Simulation summary

Q: What does SevenNet-0 (machine-learned potential) give for RuPtNi2Al4 intermetallic [R-3m]?
A: The formation energy is -0.8 eV per atom.

Q: What does PBE+D3(BJ) give for HgClI [P-4m2] ([100]–[001] shear strain: +1.5%)?
A: The mean distance to the nearest neighbour is 2.676 Å, the shortest distance from Hg to its first shell of neighbours is 2.528 Å and the longest distance from Hg to its first shell of neighbours is 2.844 Å.

Q: What does DFT (PBEsol) give for cadmium indium selenide (CdIn2Se4) [P-42m] (+0.5% (001) biaxial strain)?
A: The hole mass (harmonic mean over directions) is 0.773 m_e, the energy relative to the unstrained cell is 0.190 meV/atom and the mean in-plane stress, positive in tension is 0.252 GPa.

Task: estimate the PBEsol+D3(BJ) result for L12 Al3Li.
Answer: density of states within about 0.2 eV of the Fermi level 0.320 states/eV per atom and mean Fermi velocity 11.57 10⁵ m/s

Task: estimate the PET-OMAD-S (machine-learned potential) result for RhCuAl2 intermetallic [P4/mmm] (-2% (001) biaxial strain).
Answer: lowest optical phonon at the zone centre (negative if imaginary) 133.1 cm⁻¹

Q: What does DFT (PBEsol) give for ordered Sn0.1Ge0.9 [Imm2] (P = 6 GPa)?
A: The volume is 22 Å³ per atom.

Q: What does DFT (PBEsol) give for LuSi2TaO8 [I-4m2]?
A: The mean electron effective mass is 1.67 electron masses.

Task: estimate the r2SCAN+D3(BJ) result for Re2S2SeTe [P3m1].
Answer: density 8.894 g/cm³, mean distance to the nearest neighbour 2.459 Å, lattice constant a 3.296 Å, lattice constant c 12.77 Å and mean distance from the Re site to its 6 nearest neighbours 2.505 Å